Calculated properties

Compound	Symmetry	Case	Functional	Remark	Result
RuSi	Pm-3m	tensile axis ∥ [100], all other σ<sub>ij</sub> = 0	r²SCAN	past the first instability in r2SCAN	stiffness of the softest long-wavelength acoustic mode at a tensile strain of 8.8% 33.7 GPa; stiffness of the softest long-wavelength acoustic mode at a tensile strain of 10% 21.7 GPa
NiSi<sub>2</sub>	-	B-steps, running along a close-packed direction with triangular microfacets, on the (111) surface, fluorite structure, unreconstructed, terrace ending in a whole Si-Ni-Si layer, one layer high, from the vicinal (221) surface with terraces 11.0 Å wide, second lowest-energy edge termination in PBEsol at midway chemical potentials, whose least coordinated atom is Ni with 4 neighbours, with 1 fewer Si atom per period than the crystal and its terraces would have	PBEsol	rough, as it depends on the slab's thickness; such dipoles came out smaller than the few measured ones	step dipole per period along the edge (positive values lower the work function) -0.159 D
the gas-phase dissociative electron attachment e⁻ + IrCp(CNMe) → IrCp⁻ + CNMe	-	CNMe: methyl isocyanide	PBE0-D3(BJ)//ωB97X-D3(BJ)	not checked against measurements; a ground state's spin is unsure	thermodynamic energy threshold E<sub>thr</sub> at 0 K 2.00 eV
wurtzite ZnO	-	(0001) film at +2% biaxial strain, single domain	PBEsol	not checked against measurements	piezoelectric tensor component e<sub>33</sub> 1.53 C/m2; piezoelectric tensor component e<sub>31</sub> -0.46 C/m2; piezoelectric tensor component e<sub>15</sub> -0.42 C/m2; e31,f -1.33 C/m2
the gas-phase dissociation P(SH)3 → P(SH)2 + SH	-	-	B2GP-PLYP-D3(BJ)//ωB97X-D3(BJ)	not checked against measurements	bond dissociation energy at 0 K 2.53 eV
gaseous Hf(NEt2)	-	name: (diethylamido)hafnium	ωB97M-V//ωB97X-D3(BJ)	not checked against measurements	vertical ionization energy 5.91 eV; adiabatic ionization energy (AIE) 5.75 eV
vapor-phase conversion of Ni(CO)<sub>3</sub> into Ni(SiH<sub>2</sub>Cl)Cl(CO)<sub>3</sub> via SiH<sub>2</sub>Cl<sub>2</sub> oxidative addition	-	-	transition-state theory with Eckart tunneling on CCSD(T)//ωB97X-D3(BJ)	the same calculation in ωB97M-V missed its lab check on rates; a large T1 diagnostic; may be far slower at low pressure; its basis overbinds saddles with such heavy atoms, so the barrier is probably too low	log10 k<sub>HPL</sub> at 100 °C (k in cm³/molecule/s) -28.3; log10 k<sub>HPL</sub> at 200 °C (k in cm³/molecule/s) -25.5; log10 k<sub>HPL</sub> at 300 °C (k in cm³/molecule/s) -23.6; log10 k<sub>HPL</sub> at 400 °C (k in cm³/molecule/s) -22.2
Al	Fm-3m	cleavage through a sheet of V on Al sites in the (111) plane, 3.63 V per nm² or 1 per 4 primitive cells of the plane, neutral cell, cut between atomic planes 2.30 Å apart	r²SCAN	-	cohesive stress at a rigid separation of 0.25 Å 12.0 GPa; cohesive stress at a rigid separation of 0.45 Å 15.1 GPa; cohesive stress at a rigid separation of 0.51 Å 15.2 GPa; cohesive stress at a rigid separation of 0.65 Å 14.6 GPa; cohesive stress at a rigid separation of 0.9 Å 11.9 GPa; cohesive stress at a rigid separation of 1.4 Å 6.84 GPa